Computed values

| Formula | Case | Functional | Remark | Result |
|---|---|---|---|---|
| tetragonal GeO2 | - | DFT-PBEsol | - | on-site force constant of Ge (softest direction) 21.4 eV/Å²; on-site force constant of Ge (intermediate direction) 23.1 eV/Å²; on-site force constant of Ge (stiffest direction) 36.2 eV/Å² |
| Ca/Ti co-substituted wurtzite AlN with cation-site fractions of 16.7% Ca and 16.7% Ti | (0001) film at +3% biaxial strain, one quasi-random Al32Ca8Ti8N48 cell | r²SCAN+rVV10 | not checked against measurements | static permittivity perpendicular to c (at fixed strain) 10.86; static permittivity along c (at fixed strain) 13.30 |
| metathesis reaction WF6 + SiCl4 → WClF5 + SiCl3F in the gas phase | - | ωB97M-V//ωB97X-D3(BJ) | - | Eckart tunneling factor at the highest transition state (100 °C) 1; Eckart tunneling factor at the highest transition state (200 °C) 1; Eckart tunneling factor at the highest transition state (300 °C) 1; Eckart tunneling factor at the highest transition state (400 °C) 1 |
| isolated Bi atom on suspended graphene with a 555-777 reconstructed double vacancy | - | rev-vdW-DF2 on r²SCAN+rVV10 geometries | not checked against measurements; assumes that the spin changes freely | barrier to pass through the sheet from where it lands 8.30 eV |
| Hf0.5Zr0.5O2 (Pca2₁) doped with C at 6.25% of the cation sublattice | stress-free, one quasi-random Hf15Zr15C2O64 cell, single domain, axis 1 the long one and 3 along the polarization as counted from fluorite | DFT (r2SCAN) | not checked against measurements | piezoelectric constant e33 -0.69 C/m²; piezoelectric constant e31 -1.53 C/m²; piezoelectric constant e32 -1.21 C/m²; piezoelectric constant e15 -0.26 C/m²; piezoelectric constant e24 0.49 C/m² |
| non-crystalline Al2O3 with 7.2 surface OH groups per square nanometer | reaction Mo(MeCp)(CO)2(NO) → Mo(MeCp)(CO)(NO)* + CO (Mo(MeCp)(CO)2(NO) = dicarbonyl(methylcyclopentadienyl)(nitrosyl)molybdenum) at a full inhibitor layer of acetylacetone (enol) (bound by Hacac + OH* → C5H7O2* + H2O; 3.6 per nm²), less one molecule per cell,, 1.11 nm² cell | optB88-vdW//r²SCAN+rVV10 | not checked against measurements; one patch of a glass that a learned potential made; the slab has a lower form | transition-state energy (relative to the separated reactants) 1.20 eV; activation barrier (from the adsorbed state) 2.06 eV; shift of the transition-state energy by the inhibitor (inhibited less uninhibited surface, each at its best site) 1.16 eV; reaction energy (from the separated reactants to the adsorbed products) 1.05 eV; reaction energy (from the separated reactants to the separated products) 1.22 eV |
| surface obtained from bare a-InGaZnO4 by exchanging 0.9 O per nm² for 2 F apiece | reaction O(surface) + 2 HF(g) → 2 F(surface) + H2O(g), 1.16 nm² cell | HSE06//r²SCAN+rVV10 | not checked against measurements; one patch of a glass that a learned potential made | mean reaction energy (from zero up to this coverage) -1.67 eV |
| non-crystalline SiO2 with 4.1 surface OH groups per square nanometer | tris(acetylacetonato)ruthenium adsorbed on a full inhibitor layer of acetic acid (bound by AcOH + OH* → C2H3O2* + H2O; 3.4 per nm²), less one molecule per cell,, 1.45 nm² cell | transition-state theory on HSE06-D3(BJ)//r²SCAN+rVV10 | not checked against measurements; crowded by its periodic images; one patch of a glass that a learned potential made; the slab has a lower form; with estimated vibrations | Arrhenius activation energy of molecular desorption (250 °C) 1.07 eV; log10 of the rate constant of molecular desorption in s⁻¹ (150 °C) 6.5; log10 of the rate constant of molecular desorption in s⁻¹ (250 °C) 8.9; log10 of the rate constant of molecular desorption in s⁻¹ (350 °C) 10.6 |
| gas-phase reaction SeMe(OEt) → SeMe + OEt | - | CCSD(T)//PBE0-D3(BJ) | not checked against measurements | bond dissociation enthalpy at 298 K 226.2 kJ/mol |
| vacuum-separated ZrO2 (210) slab containing 5 cation planes and constructed from the antipolar orthorhombic structure (space group Pbca) | indexed on a 10.1 × 5.3 × 5.1 Å cell, bare | one-shot HSE06 on r²SCAN+rVV10 orbitals and geometries | not checked against measurements | surface energy (mean of both faces) 1.6 J/m²; energy relative to the bulk monoclinic (P21/c) phase 801.3 meV per cation; energy of the crystal that it was cut from relative to the bulk monoclinic (P21/c) phase 54.5 meV per cation |
| gas-phase ion-pair formation e⁻ + HNsBu2 → CH3CH2CH(CH3)NHC(CH3)CH2CH3⁺ + H⁻ + e⁻ | parent molecule: di-sec-butylamine | PBE0-D3(BJ)//ωB97X-D3(BJ) | not checked against measurements | thermochemical threshold energy at 0 K 7.71 eV |
| the reaction cyclo[CCCH(O)CHCH]* + O* → cyclo[CCCCH(O)CH]* + OH* on Ru(10-15) | - | harmonic transition-state theory on rev-vdW-DF2 | this method missed its lab check on barriers | log10 of the forward rate constant in s⁻¹ (200 °C, per site at unit coverages) -3.8; log10 of the forward rate constant in s⁻¹ (300 °C, per site at unit coverages) -0.8; log10 of the forward rate constant in s⁻¹ (400 °C, per site at unit coverages) 1.4; log10 of the backward rate constant in s⁻¹ (300 °C, per site at unit coverages) 2.4 |